Calculated properties

* RuLaCa2 (space group Cmcm): r2SCAN+rVV10 mean atoms-in-molecules (AIM) basin volume for Ca 20.3 Å3, mean atoms-in-molecules (AIM) basin volume for La 39.6 Å3, mean atoms-in-molecules (AIM) basin volume for Ru 43.1 Å3
* AgV2F11 (space group I4/mcm): DFT-r2SCAN shortest V–F bond length 1.70 Å, shortest Ag–F bond length 2.56 Å
* RhCuTlCl6 (space group C2): r2SCAN+U+rVV10 net spin moment 0.00 μ_B/atom
* Am6NpO12 (space group R-3): r2SCAN+U electronic density of states at the Fermi level N(EF) 0.47 per eV per atom
* Ga2Rh3Cr (space group P-3m1): r2SCAN+SOC MAE/V 0.38 MJ/m³, magnetic anisotropy energy (MAE) 0.20 meV per magnetic atom
* CuPd5Fe2 (space group I4/mmm): DFT-r2SCAN shortest Fe–Pd bond length 2.68 Å, shortest Pd–Cu bond length 2.68 Å, shortest Pd–Pd distance 2.68 Å
* C13H14FNO6 (space group P-1): r2SCAN+rVV10 average partial charge on carbon by Bader partitioning 0.39 e, average partial charge on hydrogen by Bader partitioning 0.06 e, average partial charge on oxygen by Bader partitioning -0.95 e, average partial charge on nitrogen by Bader partitioning 0.36 e, average partial charge on fluorine by Bader partitioning -0.66 e
* bixbyite-type chromium(III) oxide: r2SCAN+U B/G ratio 1.89, longitudinal sound velocity 8.62 km s⁻¹, transverse wave speed cT 4.80 km s⁻¹, Debye velocity 5.34 km s⁻¹, TD 738 K, minimum lattice contribution to the thermal conductivity 2.2 W/(m·K); vs lab value: Cr2O3 (R-3c): Debye temperature 600 K (calorimetric); Cr2O3 (α-Al2O3 type (trigonal), R-3c): longitudinal speed of sound 8.72 km/s (single crystal, 293 K, Hill average, ultrasonic pulse), transverse speed of sound 4.851 km/s (single crystal, 293 K, Hill average, ultrasonic pulse)